crystal	space group	case	functional	remark	min. internuclear distance [Å]
In2AlP3	Cm	-	HSE06 hybrid DFT	-	2.372
Al6As5P	No. 8	-	GGA-PBEsol	-	2.387
CaHf2Ir2	I4/mmm	(100) surface, 8.8 Å film	r2SCAN meta-GGA	doubtful	2.496
Mg2ZnN2	C2/m	-	r2SCAN meta-GGA	-	1.899
O8Sn3Sr2	No. 12	-	HSE06 hybrid DFT	-	2.044
Zr8N2O	C2/m	-	r2SCAN meta-GGA	-	2.174
Mg13Mn	No. 12	-	r2SCAN meta-GGA	not the ground state	2.867
Cl6LaRb3	No. 12	-	HSE06 hybrid DFT	-	2.790
AgAsO3	No. 12	-	GGA-PBEsol	-	1.845
Ag2GaInSe2Te2	No. 5	-	HSE06 hybrid DFT	-	2.445
CoAu5In4	Cm	-	GGA-PBEsol	-	2.610
AgLa3O6	No. 10	-	HSE06 hybrid DFT	-	1.988
AgAu5Pd6	No. 10	-	r2SCAN meta-GGA	-	2.826
Ge3Mo2	No. 12	-	r2SCAN meta-GGA	-	2.448
Cd2P4Sr3(010) slab	No. 12	6.4 Å film	r2SCAN meta-GGA	doubtful: the cells may differ in a second way, such as a distortion that only some of them made, so their differences needn't come from the stated change	2.092
TbH2O2Cl	P21/m	-	GGA-PBEsol	not the ground state	0.982